HSE06 on r2SCAN geometries gives an O atom (bonded to 1 In, 2 Ga and 1 Zn; to 1 In, 1 Ga and 1 Zn without the defect; 2.77 Å from the defect) at interstitial H (charge -1; as a hydroxyl; nearest metals Zn at 2.5 Å, Zn at 2.6 Å, Ga at 2.7 Å, Zn at 2.8 Å and Ga at 3.2 Å) in amorphous InGaZnO4 quenched at 3 K/ps (remark: such values missed their lab check; a learned potential made the glass; metals trap two of the electrons, and in HSE06 such forms are almost never as stable as charge +1; includes a lasting rearrangement of the glass) a ¹⁷O NMR quadrupolar coupling parameter C_Q of -2.45 MHz.